{"compound": "LaTa₂Fe₃(110) surface", "space_group": "P4/mmm", "system": "4.3 Å thick layer", "method": "PET-OMat-S (machine-learned potential)", "surface energy [J/m2]": 1.45}
{"compound": "Ag3GaAl2", "space_group": "Pmmn", "method": "r²SCAN", "energy of formation [eV/atom]": -0.02}